Computed values

When the reaction C2H2N3* + H* → triazole at a full inhibitor layer of 1,2,4-triazole (bound by triazole + OH* → C2H2N3* + H2O; 4.2 per nm²) on amorphous HfO2 with 6.7 OH/nm² (1.19 nm² surface unit cell) is calculated with transition-state theory on ωB97M-V//r2SCAN+rVV10 (remark: r2SCAN+rVV10 missed its lab check on layers' densities and losses; one patch of a glass that a learned potential made; other bonds change too), the Arrhenius activation energy of the forward reaction (250 °C) is 1.30 eV, the log10 of the rate constant of the forward reaction in s⁻¹ (250 °C) is 1.2, the log10 of the reverse rate constant in s⁻¹ (250 °C) is 4.0, the Arrhenius activation energy of desorption of the gaseous product (250 °C) is 1.64 eV and the log10 of the rate constant of desorption of the gaseous product in s⁻¹ (250 °C) is 1.4.
When the reaction C6H13* → C6H12 + H* at a full inhibitor layer of hexanethiol (bound by HexSH → C6H13* + S* + ½ H2; 2.6 per nm²) on bare Mo(110) (1.54 nm² cell) is calculated with transition-state theory on optB88-vdW//r2SCAN+rVV10 (remark: r2SCAN+rVV10 missed its lab check on layers' densities and losses), the Arrhenius activation energy of the forward reaction (250 °C) is 0.24 eV, the log10 of the rate constant of the forward reaction in s⁻¹ (250 °C) is 11.1, the log10 of the reverse rate constant in s⁻¹ (250 °C) is 10.6, the Arrhenius activation energy of desorption of the gaseous product (250 °C) is 1.18 eV and the log10 of the rate constant of desorption of the gaseous product in s⁻¹ (250 °C) is 7.3.
When the reaction C2H7ClNSi* + H* → C2H8ClNSi at a full inhibitor layer of dichlorodimethylsilane (bound by SiMe2Cl2 + H* → SiC2H6Cl* + HCl; 2.6 per nm²) on amorphous Si3N4 with 4.3 NH2 and 4.3 NH per nm² (1.16 nm² cell) is calculated with transition-state theory on HSE06-D3(BJ)//r2SCAN+rVV10 (remark: r2SCAN+rVV10 missed its lab check on layers' densities and losses; its edge-sharing tetrahedra may be unusually reactive; one patch of a glass that a learned potential made; the products lie above the transition state; the slab has a lower form), the Arrhenius activation energy of the forward reaction (250 °C) is 2.31 eV and the log10 of the rate constant of the forward reaction in s⁻¹ (250 °C) is -9.1.
We ran transition-state theory on r2SCAN+rVV10 on the reaction C6H5O* + H* → phenol at a full inhibitor layer of phenol (bound by phenol + OH* → C6H5O* + H2O; 3.6 per nm²) on amorphous Al2O3 with 7.2 OH/nm² (1.11 nm² surface unit cell) (remark: this method missed its lab check on layers' densities and losses; one patch of a glass that a learned potential made; the slab has a lower form) and found that its Arrhenius activation energy of the forward reaction (250 °C) is 0.44 eV, its log10 of the prefactor of the forward reaction in s⁻¹ (250 °C) is 12.5, its log10 of the rate constant of the forward reaction in s⁻¹ (250 °C) is 8.2, its log10 of the reverse rate constant in s⁻¹ (250 °C) is 11.2, its Arrhenius activation energy of desorption of the gaseous product (250 °C) is 0.77 eV and its log10 of the prefactor of desorption of the gaseous product in s⁻¹ (250 °C) is 17.6.